First-principles data

[PBEsol ΔSCF on r2SCAN+rVV10 geometries] F- and NH-terminated amorphous Si3N4 (4.3 and 4.3 per nm², respectively), Cl atom (bonded to Zr; one of 4 alike) of intact adsorbed ZrCl4, at a coverage of 0.86/nm² (remark: not checked against measurements; one small patch, and a learned potential made the glass; the surface is metastable, as it has a lower form): core-level Cl 2p3/2 binding-energy shift (relative to Cl bonded to Zr in gaseous ZrCl4) = -2.14 eV
[B3LYP-D4/C-PCM with no outer waters] aqueous [Pt(NO3)(OH)3(H2O)2], octahedral, singlet, ligand bound by 1 O; ligand, in any protonation state: nitrate: O-H bond length of the most positive H = 0.975 Å, zero-point energy = 286.7 kJ/mol, coordination number of Pt = 6
[RPBE//rev-vdW-DF2] N2H4* on CO-precovered Rh(111), 9.9 CO nm⁻², simulation cell of 1.01 nm² in the surface plane (remark: the same calculation in rev-vdW-DF2 missed its lab check on clean surfaces): adsorption energy (negative if bound) = -0.43 eV, change in adsorption energy from the clean surface (positive if weaker) = 0.17 eV
[PBE0-D3(BJ)//ωB97X-D3(BJ)] gas-phase ligand-exchange reaction Rh(CH2CHCH2)3 + TiCl4 → Rh(CH2CHCH2)2Cl + Ti(CH2CHCH2)Cl3 (remark: not checked against measurements; part of the path wasn't followed, so the barrier may be higher; a lower saddle may exist): transition-state enthalpy at 298 K (relative to the separated reactants, singlet path, step 1 of 2) = 54.2 kJ/mol
[r2SCAN] LiAl (lithium aluminide) in Fd-3m, C interstitial neighboring the Li vacancy, in a hole beside the vacant site (remark: may depend on the cell's size): relaxation volume (256-site supercell) = 5.9 Å³, distance from the defect atom to the nearest Al atom = 1.91 Å, distance from the C defect atom to the center of the vacant site = 3.44 Å
[DD-PBE0 on r2SCAN geometries] added Fe atom in a-Si3N4, defect charge -1, EF at mid-gap, mean over cells (lowest-energy site in each) (remark: not checked against measurements; a learned potential made the glass; the guest binds to a flaw of the glass in some cells): solution energy (against a free Fe atom) = -1.74 eV
[rev-vdW-DF2] the reaction HCl* → Cl* + H* on Al/Cu-terminated θ-CuAl2(101): Cl-H distance in the transition state (breaking bond) = 1.48 Å, magnitude of the transition state's imaginary frequency (rigid slab) = 181 cm-1, net Bader charge on the adsorbate in the transition state = -0.33 e, zero-point correction to the forward barrier = -0.08 eV
[r2SCAN] 4H-SiC in P63mc, Cl on C's site next to Sc on Si's site, 4H polytype, charge 0, on the C site with 4 Si at 1.89 Å and the Si site with 4 C at 1.88 to 1.89 Å, atom: Si with 3 C at 1.85 Å and 2 Si at 2.43 to 2.45 Å, 2.7 Å from the defect: Bader charge of Si (ground state) = 1.94 e, change in the Bader charge of Si (from the perfect crystal) = -0.79 e
[PBEsol ΔSCF on r2SCAN+rVV10 geometries] hydroxylated α-quartz SiO2(0001) (9.7 geminal OH/nm²), C atom (in a molecule with no bond to the surface; bonded to 3 H and C; one of 2 alike) of intact adsorbed iPrOH, at a coverage of 0.70/nm² (remark: its lab check passed, but had no case like this): core-level C 1s binding energy (from the vacuum level of the adsorbate-free surface, calibrated to one measured line) = 290.29 eV
[optB88-vdW//rev-vdW-DF2] reaction Ru(dmpd)2* + O* → Ru(CH3C(CH)CHC(CH2)CH3)(dmpd)* + OH* on Ru(10-15) precovered with 5.9 O per nm², 1.69 nm² cell, dmpd: 2,4-dimethylpentadienyl (remark: the same calculation in rev-vdW-DF2 missed its lab check on clean surfaces' barriers; the layer rearranges into a higher form than its reference, and a lower one may exist; the search may have missed a lower arrangement of the layer): activation barrier from the separately adsorbed reactants = 1.75 eV
[ωB97M-V//ωB97X-D3(BJ)] TiBr4 + CH3CH2OH → Ti(CH3CH2O)Br3 + HBr (gas-phase protonolysis) (remark: this method missed its lab check on transition metals' reaction enthalpies): reaction enthalpy at 298 K = -29.0 kJ/mol, Gibbs energy of reaction at 100 °C and 1 bar = -28.9 kJ/mol, Gibbs energy of reaction at 200 °C and 1 bar = -28.4 kJ/mol, Gibbs energy of reaction at 300 °C and 1 bar = -27.9 kJ/mol, Gibbs energy of reaction at 400 °C and 1 bar = -27.4 kJ/mol
[r2SCAN+rVV10] HfO2(001) (monoclinic, hydroxylated, bridging OH at 7.6 nm⁻²), surface Hf atom (bonded to 6 O, and to C of the adsorbate; 1.1 Å below the adsorbate-free surface's top heavy atom) beside intact adsorbed CO, at a coverage of 0.95/nm²: shortest bond length Hf-O = 1.99 Å, longest bond length Hf-O = 2.23 Å, bond length Hf-C (to the adsorbate) = 2.52 Å
[DD-RSH-CAM] zinc blende cadmium telluride, Si at the Cd position (remark: a charge may not be stable): zero phonon line (hole capture at charge +1) = 1.19 eV, relaxation energy (hole capture at charge +1) = 0.46 eV, mean phonon energy (hole capture at charge +1) = 15 meV, lower bound on the Huang Rhys factor (hole capture at charge +1) = 30.2, classical barrier to nonradiative capture (hole capture at charge +1) = 0.28 eV, emission peak if radiative (hole capture at charge +1) = 0.72 eV
[rev-vdW-DF2 with HSE06 band edges] HfZrO4 in P-1, Sc on Hf's site, an ordered alloy, with the pure elements as reservoirs (remark: not checked against measurements): formation energy with Fermi level in mid gap = 0.79 eV, most stable charge with Fermi level in mid gap = -1 e
[HSE06] alpha-Al2O3 in R-3c, Ta on Al's site, net spin 2 μB at charge 0 and 3 μB at charge -1 (remark: such barriers missed their lab check, and real ones can be far lower): classical capture barrier from the configuration-coordinate curves (electron capture at charge 0) = 0.02 eV, Marcus capture barrier (electron capture at charge 0) = 0.02 eV
[binary-encounter-Bethe (BEB) theory on G0W0 levels//ωB97X-D3(BJ)] gaseous TeF2, name: tellurium difluoride (remark: this method missed its lab check): peak total electron-impact ionization cross section = 6.78 Å²